Simulation summary

TiGePTe2 (space group R3m), sheet, 3 layers | r2SCAN+D3(BJ)-ATM | energy of cleavage 0.36 J/m^2